Computed values

| compound | symmetry | case | method | remark | result |
|---|---|---|---|---|---|
| Pd2TeSeO6 | Cm, no. 8 | - | rVV10 | doubtful | cell length c 6.467 Å |
| Ge7Si9 | Cm, no. 8 | As_Si (site 9 of 9), substituted fraction x = 1/27 | vdW-DF-cx | doubtful: the result may owe much to the strain of another method's geometry | theoretical largest E_g near the Fermi energy 0.339 eV |
| Mg2SiO4 | Fd-3m | As substituting for Si, 1 in 8 | r²SCAN+rVV10 | - | substitution energy E_sub 6.59 eV |
| pentaniobium trisilicide | Fmmm, no. 69 | Au_Si (site 2 of 3), substituted fraction x = 1/12 | DFT-PBEsol | doubtful | substitution energy E_sub 2.34 eV |
| HfSnO4 | Pmmm, no. 47 | - | DFT-HSE06 | - | theoretical largest E_g near the Fermi energy 3.788 eV; theoretical energy separation between the highest filled and lowest empty states 3.788 eV |
| NbTi2C3 | P-3m1 | (11-20) surface, 9.2 Å film | DFT (LDA) | - | electronic density of states near the Fermi level (within about 0.2 eV) 0.424 states/eV per atom |
| Sc2Rh4ZnGa | P4/mmm | neutral Zn-on-Rh antisite, 32-atom cell | DFT-PBEsol | - | electronic density of states near the Fermi level (within about 0.4 eV) 0.284 states/eV per atom |
| HfTi4C5 | C2/m, no. 12 | V_Ti⁰ (site 2 of 2), supercell size: 30 atoms | DFT-HSE06 | - | electronic density of states near the Fermi level (within about 0.4 eV) 0.206 states/eV per atom |
| ZrTiSi4 | P-1 | (010) surface, 5.0 Å film | DFT-PBEsol | - | specific surface energy 1.76 J/m2 |
| Ba5Sb4 | P2_1/c, no. 14 | - | DFT-HSE06 | - | theoretical largest E_g near the Fermi energy 0.807 eV; theoretical energy separation between the highest filled and lowest empty states 0.807 eV |
| MnFe2Co | Pmm2 | (110) surface, 7.9 Å film | DFT-r2SCAN | - | work function Φ 4.08 eV |
| CsNdS2 | R-3m | - | DFT-PBEsol | - | electronic density of states near the Fermi level (within about 0.2 eV) 1.543 states/eV per atom; ⟨v_F⟩ 0.661 10⁵ m/s; spin polarisation near the Fermi level 100 %; max. atomic spin moment m_s 2.909 μ_B |
| Pd2Cu3 | C2/m, no. 12 | Ni_Pd, substituted fraction x = 1/12 | DFT-r2SCAN | - | electronic density of states near the Fermi level (within about 0.4 eV) 0.434 states/eV per atom |
| HfNb2TiO8 | Pm, no. 6 | V_Nb⁰ (site 1 of 2), vs. pure elements, 24 atoms/cell | DFT-HSE06 | doubtful: it includes the strain energy of another functional's geometry | E_form 6.66 eV |
| cobalt(II) fluorosulfate | P-3, no. 147 | - | rVV10 | doubtful | hole effective mass m_h* harmonically averaged over directions 8.254 mₑ |
| Ra2ZnTeO6 | Fm-3m, no. 225 | - | DFT-HSE06 | - | theoretical largest E_g near the Fermi energy 2.212 eV; theoretical energy separation between the highest filled and lowest empty states 2.212 eV |